When B substituting for C (site 1 of 2) in β-Nb2C (P-31m) (16.7% B) is calculated with LDA, the density of states within about 0.4 eV of the Fermi energy is 0.552 states/eV per atom. When 1T-palladium diselenide is calculated with LDA, the density of states within about 0.4 eV of the Fermi energy is 0.406 states/eV per atom.